Calculated properties

compound; symmetry; case; method; remark; result
SrV3O9; C2221; -; r2SCAN shifted to the HSE06 gap; -; absorption coefficient at 589 nm from direct transitions 19 per μm
zinc(II) bromide; I41/acd, #142; Cu_i defect; r2SCAN+rVV10 with HSE06 band edges; -; "ZPL (h⁺ capture at q = -1) 3.00 eV; photoluminescence peak energy for radiative recombination of a valence-band hole with the defect in charge state -1 2.14 eV"
HgNa2SiS4; I-4, #82; -; r2SCAN+rVV10; -; "electric field gradient V_zz at Hg 8.33 ×10²¹ V/m²; asymmetry parameter η of the Hg EFG tensor 0.02; unsigned quadrupole coupling constant (QCC) of Hg 77.9 MHz; highest nuclear quadrupole resonance frequency of mercury 39.0 MHz"
Au2PdCa5; Pbam, #55; 197Au Mössbauer resonance; r2SCAN; -; "quadrupolar splitting for Au 0.65 mm/s; electric field gradient V_zz at Au 6.04 ×10²¹ V/m²; asymmetry parameter η of the Au EFG tensor 0.32"
CuPt2Ni; P4/mmm, #123; -; r2SCAN + spin-orbit coupling; -; "magnetocrystalline anisotropy K -1.84 MJ/m³; magnetocrystalline energy -0.61 meV per magnetic atom"
monoclinic zirconium(IV) oxide; -; Ca_Zr–N_O; r2SCAN; -; "(3+/2+) charge transition level above the VBM 0.44 eV; (2+/+) charge transition level above the VBM 0.96 eV"
AlMn5Ta4; P4/mmm, #123; -; r2SCAN + spin-orbit coupling; -; "orbital moment of Al for c-axis magnetisation -0.003 μ_B; m_orb(Al) for M ∥ a -0.004 μ_B"
chlorine interstitial defect at the interface of SiO2 with silicon (111), abrupt model; -; 0.49 x 10^14 cm^-2; r2SCAN; "another sort of site lies lower; an idealized interface; this method failed its lab check"; ΔE_seg (bulk Si → interface) -2.43 eV
aluminum(III) oxide; R-3c, #167; diffusion of interstitial ruthenium, corundum, q=+2; r2SCAN; "only the highest hops were relaxed with spin polarisation; At the saddle of hop 2, ⟨S²⟩ is above 1, so a quintet or higher spin is mixed in too"; barrier to migration along, but not necessarily only along, [0 0 1] 4.34 eV
RuSrRbO3; C2/m, #12; -; r2SCAN + spin-orbit coupling; -; "orbital contribution to the Ru magnetic moment with spins oriented along [0.02 0.01 1] -0.028 μ_B; orbital contribution to the Ru magnetic moment with spins oriented along [1 0.77 0.41] 0.102 μ_B"
AuCuRb2F6; I4/mmm, #139; -; r2SCAN; -; "electric field gradient V_zz at Au 10.4 ×10²¹ V/m²; asymmetry parameter η of the Au EFG tensor 0.31; unsigned quadrupole coupling constant (QCC) of Au 137 MHz; highest nuclear quadrupole resonance frequency of gold 69.7 MHz"
Ir4CaAs12; Im-3, #204; -; r2SCAN; -; "electric field gradient V_zz at Ir -0.81 ×10²¹ V/m²; asymmetry parameter η of the Ir EFG tensor 0.00; unsigned quadrupole coupling constant (QCC) of Ir 16.0 MHz; highest nuclear quadrupole resonance frequency of iridium 8.00 MHz"
PaSmGe2O8; I-4m2, #119; -; r2SCAN; 4f levels left out; DFT+SOC formation energy -2.884 eV per atom
FeZr2P; P21/m, #11; -; r2SCAN + spin-orbit coupling; -; "orbital contribution to the Fe magnetic moment with spins oriented along [1 0 −0.36] 0.056 μ_B; Fe orbital moment for magnetization along the b axis 0.053 μ_B"
Zn2K3F9; P-3m1, #164; -; HSE06; -; "largest unsigned sphere-projected magnetic moment among zinc sites 0.24 μ_B; largest unsigned sphere-projected magnetic moment among fluorine sites 0.22 μ_B"
Cu2CaO3; Pmmn, #59; -; r2SCAN shifted to the HSE06 gap; -; ν_d 9.0